Simulation summary

When the reaction Ge-Se + NH3 → Ge-NH2 + H-Se of one molecule with one Ge-Se bond in amorphous-phase GeSe (at one 2.43 Å bond picked for a low transition state, with the attacked Ge bonded to 2 Se and 2 Ge, and the leaving Se to 2 Ge at an angle of 94° to the bond) is calculated with transition-state theory on r²SCAN+rVV10 (remark: not checked against measurements; a learned potential made the glass; the highest of 2 saddles; no tunnelling or back reaction), the log10(A/s⁻¹) at 900 °C (ZPE term included in A) is 13.2.

When a C atom (in a molecule with no bond to the surface; bonded to H, 2 C and Ir; C-C 1.43 Å, C-Ir 2.27 Å; one of 4 alike) of intact adsorbed (1,5-cyclooctadiene)(ethylcyclopentadienyl)iridium on α-cristobalite SiO2(101) surface with 4.9 single silanol groups per nm² (coverage 0.61 per nm²) is calculated with r²SCAN ΔSCF on r²SCAN+rVV10 geometries (remark: not checked against measurements), the core-level C 1s binding-energy shift (relative to C bonded to H, 2 C and Ir in gaseous Ir(EtCp)(cod), a mean over 4 such atoms) is 0.14 eV, the initial-state part of the C 1s shift (relative to C bonded to H, 2 C and Ir in gaseous Ir(EtCp)(cod), a mean over 4 such atoms) is 0.77 eV and the final-state (screening) part of the C 1s shift (relative to C bonded to H, 2 C and Ir in gaseous Ir(EtCp)(cod), a mean over 4 such atoms) is -0.63 eV.

When Be solute in Al in Fm-3m, no. 225 is calculated with r2SCAN meta-GGA (remark: this method missed its lab check on differences between solutes), the equilibrium vacancy-mechanism diffusion activation energy Q, measured from its lowest-energy site is 1.33 eV.

We ran r²SCAN+rVV10 on a Ti atom (in HI2OTi; bonded to O and 2 I, and to 2 O of the surface) of the adsorbed product of the step O-TiI3* + H2O → O-TiI2(OH)* + HI (earlier: TiI4 binds at O-H and loses I as HI) on hydroxyl-covered anatase TiO2(001) with a terminal OH density of 4.7 × 10¹⁴ cm⁻² (coverage 0.78 per nm²) (remark: the real surface's full reconstruction is left out; the product may have lower forms) and found that its interatomic distance between bonded Ti and O atoms is 1.94 Å, its interatomic distance between bonded Ti and I atoms is 2.67 Å, its shortest adsorbate–surface Ti–O distance is 1.76 Å, its longest adsorbate–surface Ti–O bond is 1.94 Å and its height above the topmost non-hydrogen atom of the adsorbate-free surface is 1.0 Å.

When an ordered monolayer of the phosphonic acid C6H2F5O3P (R-PO(OH)2 → RPO3H* + H*, R = pentafluorophenyl, H* on a surface anion) on uncoated wurtzite-phase ZnO (10-10) (2.39 molecules per nm², 2 per cell) is calculated with r²SCAN+rVV10 on rev-vdW-DF2 geometries (remark: not checked against measurements; protons moved, so the layer isn't quite the equation's product), the reaction energy per molecule relative to the uncoated surface and gas-phase molecules (negative = favorable) is -3.91 eV.

We ran rev-vdW-DF2 on Nb in place of one Si atom 2.7 Å below the Si-terminated IrSi(011) surface (axes b < a < c) (remark: this method missed its lab check on pure metals; a whole plane shifted sideways, so it may depend on the slab's size; reference state: a whole plane shifted sideways, so it may depend on the slab's size) and found that its E_seg (vs. equivalent site 4.5 Å deep, negative when this site is preferred) is -0.34 eV.

When the Ga-O pair (GaAs–OAs) in As1 Ga1 (charge 0, spin 1/2, about C1 symmetry, nucleus: As with 4 Ga at 2.44 to 2.60 Å, 3.8 Å from the atom with the most spin) is calculated with DD-PBE0 on HSE06 geometries, the CQ(⁷⁵As) is -16.1 MHz and the spin-up minus spin-down electron count in the atom's Voronoi cell is 0.025 electrons.

When an O atom (neighbours Ga at 1.85 Å (which has 4 O), Ga at 1.87 Å (4 O), Zn at 1.89 Å (4 O); 3.71 Å from the defect) at an O vacancy (charge 0; the missing O was bonded to 2 Ga and 1 Zn; nearest metals Zn at 1.5 Å, Ga at 1.8 Å, Ga at 2.1 Å, Zn at 3.1 Å and Zn at 3.3 Å) in a-In–Ga–Zn–O with cation ratio In:Ga:Zn = 1:1:2 (1 eV broadening, energy scale calibrated to ZnO's measured peak) is calculated with LAK with a full core hole on r²SCAN geometries (remark: such values missed their lab check; a learned potential made the glass; includes a lasting rearrangement of the glass), the O K-edge absorption threshold (taken at a cross-section of 0.25 Mb) is 532.65 eV, the O K-edge XAS intensity-weighted average energy (IWAE, 528–548 eV) is 538.92 eV, the 1st peak energy in O K-XANES (of 3 peaks) is 535.5 eV, the position of the 2nd of 3 oxygen K-edge absorption peaks is 537.3 eV and the energy position of peak 3 of 3 in the O K-edge absorption spectrum is 543.4 eV.

We ran HSE06 hybrid DFT on a missing Ge atom close to the Al2O3/Ge(001) heterointerface (3.3 Å into the Ge from interface 1, the upper (001) face of Ge against Al2O3, at a site bonded to 4 Ge) (remark: one site in one model; the defect moves or rebonds away from this site; its rebonding leaves an atom further out short of a bond; not converged with the cell's size; a charge may be bound only by the small cell; this method missed its lab check) and found that its ε(-1/-2) − E_VBM, Ge is 0.48 eV, its (-1/-2) charge transition level below the CBM of Ge is 0.19 eV, its (-1/-2) charge transition level above the a-Al2O3 VBM is 2.76 eV and its CTL (-1/-2) depth below the a-Al2O3 CBM is 2.68 eV.

When Se-substitutional Si in freestanding ML 1T-HfSe2 is calculated with HSE06 hybrid DFT (remark: a lower bound, as the guest's own compounds aren't counted; not checked against measurements), the E_f (q = 0, Hf-rich, μ_Si = μ(diamond-structure Si)) is 2.36 eV and the E_f (q = 0, Se-rich, μ_Si = μ(diamond-structure Si)) is 4.69 eV.

When the inward O diffusion step at the CoSi2(110) surface terminated by Co and Si (1.2 O atoms/nm², from its most stable site on the surface to that up to 2.15 Å deep) is calculated with RPBE on rescaled rev-vdW-DF2 geometries (remark: not checked against measurements; a lower route may have been missed), the zero-point-exclusive overall barrier height is 3.48 eV.

When the etch reaction SnF4(s) + 2 CH3OH(g) → SnF2(OCH3)2(g) + 2 HF(g) of bulk SnF4 in I4/mmm is calculated with HSE06-D3(BJ)//r²SCAN+rVV10 (remark: only r2SCAN+rVV10 has a lab check's verdict), the ΔE_rxn per atom removed (overall reaction) is 2.18 eV.